Task: estimate the r2SCAN+rVV10 result for TiGeTe6 (C2/m).
Answer: Te 5s-band center vs. VBM (occupied states) -11.21 eV, tellurium 5p occupation number per atom 4.1 and Te 5p-band center vs. VBM (occupied states) -2.89 eV

Task: estimate the r2SCAN+rVV10 result for Cs3Tl3CaCl8 (R-3m).
Answer: Cl 3p-band center vs. VBM (occupied states) -1.49 eV